DFT results

Q: What does ωB97X-D3(BJ) give for the transition state of the gas-phase reaction HF + SiH(OSiH3)3 → H2 + SiF(OSiH3)3 (singlet path; second reactant: a molecular model of a hydride; surface modeled: silica)?
A: The Si-F distance (forming bond) is 2.03 Å and the Si-F Mayer bond order (forming bond) is 0.46.

Q: What does ωB97X-D3(BJ) give for gaseous SiFClBrI (name: bromochlorofluoroiodosilane)?
A: The Si-F distance is 1.584 Å, the Si-Cl distance is 2.018 Å, the Si-Br distance is 2.177 Å, the Si-I distance is 2.382 Å, the Br-Si-Cl angle is 110 degrees and the Br-Si-F angle is 108 degrees.

Q: What does PBE0-D3(BJ) give for gaseous SiF3(SH)?
A: The Si-F distance (centre to ligand) is 1.573 Å, the Si-S distance (centre to ligand) is 2.090 Å, the intrinsic atomic orbital charge on the central Si is 1.83 e and the Bader charge on the central Si is 3.20 e.

Q: What does PBE0-D3(BJ) give for gaseous SiF3(NHEt)?
A: The Si-F distance (centre to ligand) is 1.575 Å, the Si-N distance (centre to ligand) is 1.669 Å, the intrinsic atomic orbital charge on the central Si is 1.99 e and the Bader charge on the central Si is 3.29 e.

Task: estimate the B3LYP-D4/C-PCM result for the intermediate in the aqueous cleavage of the Si-F bond of Si(OSiH3)3-F (a cluster model of fluorinated SiO2) by NH3 (3 further explicit waters, etchant at 1 mol/L, associative path; at this point: adduct).
Answer: Si-F distance (bond to the leaving group) 1.731 Å, Si-N distance (new bond) 1.929 Å and angle between the new bond and the bond to the leaving group 179 degrees

Q: What does ωB97X-D3(BJ) give for the transition structure for gas-phase silyl-group transfer between NbF5 and Si2H6 to form Nb(SiH3)F4 and SiH3F (along the singlet reaction coordinate)?
A: The Si-F distance (forming bond) is 1.70 Å and the Si-F Mayer bond order (forming bond) is 0.77.

Task: estimate the ωB97X-D3(BJ) result for the transition structure for gas-phase silyl-group transfer between ZrF4 and Si2H6 to form Zr(SiH3)F3 and SiH3F (along the singlet reaction coordinate).
Answer: Si-F distance (forming bond) 1.73 Å and Si-F Mayer bond order (forming bond) 0.74

Task: estimate the ωB97X-D3(BJ) result for gaseous SiF2(NH3) (name: amminedifluorosilicon).
Answer: Si-F distance (center to ligand) 1.646 Å, Si-N distance 2.095 Å, F-Si-F angle 99 degrees and F-Si-N angle 87 degrees

Q: What does B3LYP-D4/C-PCM give for the third transition state in the aqueous cleavage of the Si-F bond of Si(OSiH3)3-F (a cluster model of fluorinated SiO2) by water (helped by NH4⁺) (3 further explicit waters, etchant at 1 mol/L, associative path; at this point: Si-F breaks)?
A: The Si-F distance (bond to the leaving group) is 2.277 Å and the magnitude of the imaginary frequency is 90 cm-1.

Q: What does B3LYP-D4/C-PCM give for the first transition state in the aqueous cleavage of the Si-F bond of Si(OH)2F-F by water (3 further explicit waters, in pure water, associative path; at this point: Si-O forms)?
A: The Si-F distance (bond to the leaving group) is 1.613 Å, the magnitude of the imaginary frequency is 32 cm-1, the Si-O distance (forming bond) is 2.365 Å and the angle between the forming bond and the bond to the leaving group is 78 degrees.

Q: What does ωB97X-D3(BJ) give for the product complex of the gas-phase ligand exchange MoF5 + SiH2Cl2 → MoClF4 + SiH2ClF (doublet)?
A: The Si-F distance (bond that the reaction forms) is 1.65 Å and the Si-F Mayer bond order (bond that the reaction forms) is 0.85.

Task: estimate the PBE0-D3(BJ) result for gaseous SiF3(NMe2).
Answer: Si-F distance (centre to ligand) 1.576 Å, Si-N distance (centre to ligand) 1.671 Å, intrinsic atomic orbital charge on the central Si 1.99 e and Bader charge on the central Si 3.29 e

Task: estimate the ωB97X-D3(BJ) result for the post-reaction complex of the ligand exchange TaF5 + SiH2Cl2 → TaClF4 + SiH2ClF in the gas phase (singlet state).
Answer: Si-F distance (bond that the reaction forms) 1.66 Å and Si-F Mayer bond order (bond that the reaction forms) 0.85

Task: estimate the ωB97X-D3(BJ) result for the transition state of the gas-phase ligand exchange NbF5 + SiCl4 → NbClF4 + SiCl3F (singlet path).
Answer: Si-F distance (forming bond) 1.78 Å and Si-F Mayer bond order (forming bond) 0.67

Task: estimate the ωB97X-D3(BJ) result for the gas-phase reaction SiF4 + HI → SiF3I + HF.
Answer: Si-F distance (reacting bond in the first reactant) 1.57 Å, Si-F Mayer bond order (reacting bond in the first reactant) 1.20, Hirshfeld charge on the Si in the first reactant 0.69 e, H-I distance (reacting bond in the second reactant) 1.61 Å and H-I Mayer bond order (reacting bond in the second reactant) 0.99

Q: What does B3LYP-D4/C-PCM give for the third transition state in the aqueous cleavage of the Si-F bond of SiH3-F by water (3 further explicit waters, in pure water, associative path; at this point: Si-F breaks and 2 H transfers)?
A: The Si-F distance (bond to the leaving group) is 1.916 Å and the magnitude of the imaginary frequency is 554 cm-1.

Task: estimate the ωB97X-D3(BJ) result for the TS for the homogeneous vapor-phase exchange of ligands that converts IrF6 and SiCl4 into IrClF5 and SiCl3F (quartet path, step 2 of 2).
Answer: Si-F distance (bond that the reaction forms) 1.60 Å and Si-F Mayer bond order (bond that the reaction forms) 1.04

Task: estimate the ωB97X-D3(BJ) result for the TS for the homogeneous vapor-phase exchange of ligands that converts WF6 and SiH2Cl2 into WHF5 and SiHCl2F (along the singlet reaction coordinate).
Answer: Si-F distance (forming bond) 1.83 Å and Si-F Mayer bond order (forming bond) 0.58

Q: What does B3LYP-D4/C-PCM give for the first transition state in the aqueous cleavage of the Si-F bond of Si(SiH3)3-F (a cluster model of silicon after a halogen's etch) by OH⁻ (3 further explicit waters, etchant at 1 mol/L, associative path; at this point: Si-O forms and H transfer)?
A: The Si-F distance (bond to the leaving group) is 1.710 Å, the magnitude of the imaginary frequency is 172 cm-1, the Si-O distance (forming bond) is 2.333 Å and the angle between the forming bond and the bond to the leaving group is 179 degrees.

Task: estimate the ωB97X-D3(BJ) result for an intermediate formed when IrF6 undergoes gas-phase ligand exchange with SiH(CH3)3 to yield IrHF5 and SiF(CH3)3 (quartet, whose only reacting bonds are the old Ir-F and the new Si-F).
Answer: Si-F distance (bond that the reaction forms) 1.73 Å and Si-F Mayer bond order (bond that the reaction forms) 0.68

Q: What does ωB97X-D3(BJ) give for the transition state for WF6 + SiCl(OSiH3)3 → WClF5 + SiF(OSiH3)3 in the gas phase (singlet path; second reactant: a molecular model of a chloride; surface modeled: silica)?
A: The Si-F distance (forming bond) is 1.81 Å and the Si-F Mayer bond order (forming bond) is 0.59.

Q: What does ωB97X-D3(BJ) give for the reactant complex (RC) for WF6 + SiH(NH2)3 → WHF5 + SiF(NH2)3 in the gas phase (singlet; second reactant: a molecular model of a hydride on nitride; surface modeled: silicon nitride)?
A: The Si-F distance (bond that the reaction forms) is 2.78 Å and the Si-F Mayer bond order (bond that the reaction forms) is 0.04.

Task: estimate the PBE0-D3(BJ) result for gaseous SiF4(OMe2).
Answer: Si-F distance (centre to ligand) 1.564 Å, Si-O distance (centre to ligand) 2.695 Å, intrinsic atomic orbital charge on the central Si 2.13 e and Bader charge on the central Si 3.35 e

Task: estimate the ωB97X-D3(BJ) result for gaseous SiF3⁺ (singlet, cation of: silicon trifluoride).
Answer: Si-F distance (center to ligand) 1.522 Å and F-Si-F angle 120 degrees

Task: estimate the ωB97X-D3(BJ) result for gaseous SiF(OMe)3⁺ (doublet, cation of: fluorotrimethoxysilane).
Answer: Si-F distance 1.564 Å, shortest Si-O distance (center to ligand) 1.575 Å, longest Si-O distance (center to ligand) 1.751 Å, smallest F-Si-O angle 104 degrees, largest F-Si-O angle 116 degrees and smallest O-Si-O angle 97 degrees

Task: estimate the ωB97X-D3(BJ) result for gaseous SiFClBr2⁻ (doublet, anion of: dibromochlorofluorosilane).
Answer: Si-F distance 1.620 Å, Si-Cl distance 2.109 Å, Si-Br distance (center to ligand) 2.431 Å, Br-Si-Br angle 154 degrees, Br-Si-Cl angle 100 degrees and Br-Si-F angle 95 degrees

Task: estimate the ωB97X-D3(BJ) result for the transition state for WF6 + Si(NH2)4 → W(NH2)F5 + SiF(NH2)3 in the gas phase (singlet path; second reactant: a molecular model of an amino group; surface modeled: silicon nitride).
Answer: Si-F distance (forming bond) 1.96 Å and Si-F Mayer bond order (forming bond) 0.41

Task: estimate the ωB97X-D3(BJ) result for gaseous SiF2I⁻ (singlet, anion of: difluoroiodosilyl radical).
Answer: Si-F distance (center to ligand) 1.655 Å, Si-I distance 2.699 Å, F-Si-F angle 98 degrees and F-Si-I angle 96 degrees

Task: estimate the ωB97X-D3(BJ) result for gaseous SiF2(OH)⁺ (singlet, cation of: difluoro(hydroxo)silicon).
Answer: Si-F distance (center to ligand) 1.528 Å, Si-O distance 1.547 Å, F-Si-F angle 117 degrees, smallest F-Si-O angle 118 degrees and largest F-Si-O angle 124 degrees

Task: estimate the ωB97X-D3(BJ) result for gaseous SiF2BrI (name: bromodifluoroiodosilane).
Answer: Si-F distance (center to ligand) 1.580 Å, Si-Br distance 2.172 Å, Si-I distance 2.376 Å, Br-Si-F angle 109 degrees, Br-Si-I angle 112 degrees and F-Si-F angle 107 degrees

Q: What does ωB97X-D3(BJ) give for the transition state of the gas-phase ligand exchange GaF3 + SiH2Cl2 → GaClF2 + SiH2ClF (singlet path)?
A: The Si-F distance (forming bond) is 1.83 Å and the Si-F Mayer bond order (forming bond) is 0.60.

Q: What does ωB97X-D3(BJ) give for the TS for the homogeneous vapor-phase exchange of ligands that converts HfF4 and SiH2Cl2 into HfHF3 and SiHCl2F (singlet pathway, elementary step 2 of 2)?
A: The Si-F distance (bond that the reaction forms) is 1.63 Å and the Si-F Mayer bond order (bond that the reaction forms) is 0.95.